We ran rev-vdW-DF2 on IrCl(CO)3 on the Si-terminated IrSi(011) surface (axes b < a < c) with a precoverage of 10.2 H per nm² (1.57 nm² cell) (remark: the layer rearranges into a higher form than its reference, and a lower one may exist) and found that its Ir-Cl bond length within the adsorbate is 2.68 Å.